With r2SCAN, we obtain for Sr$_{23}$HgSi$_8$O$_{40}$ (P2) a modulus of rigidity (G) of 47 GPa and a Young's modulus of 111 GPa.

Calculations on IrPtGe$_2$ (P2$_1$/m) with r2SCAN yield a modulus of rigidity (G) of 81 GPa and a Young's modulus of 212 GPa.